First-principles data

PET-OMat-S (machine-learned potential) gives Pd3PtGe2 (space group P-6m2, #187) a shear modulus (Hill average) of 25.63 GPa, a Young's modulus (Hill average) of 72.92 GPa, an elastic constant C11 of 218.4 GPa, an elastic constant C12 of 193.3 GPa, an elastic constant C13 of 121.3 GPa and an elastic constant C33 of 166.9 GPa.